Computed values

| compound | symmetry | system | theory | remark | result |
|---|---|---|---|---|---|
| FeCo7 | Fm-3m | Mn substituting for Fe, 1 in 4 | DFT (PBEsol) | doubtful | net magnetic moment of the simulation cell (spin only) 54.2 Bohr magnetons |
| monoclinic SrGeN2(0 0 1) slab | P21/c, no. 14 | film 13.1 angstroms in thickness | HSE12s+SOC | - | calculated bandgap energy 2.57 eV |
| cubic AgS2 | Pa-3, no. 205 | neutral Ag antisite on the S site, 24-atom cell, S-rich growth conditions | MACE-MPA-0 (machine-learned potential) | - | formation energy 0.84 eV |
| tetragonal Y4Ga2O | I4/mmm, no. 139 | neutral Ga-site vacancy, 35-atom host supercell | HSE06 hybrid DFT | - | near-Fermi-level density of states (DOS, window half-width ≈ 0.4 eV) 0.368 states/eV per atom |